Computed values

Formula; Space group; Theory; Computed energy band gap [eV]
rhombohedral MgAl30O45; R3; r2SCAN; 3.75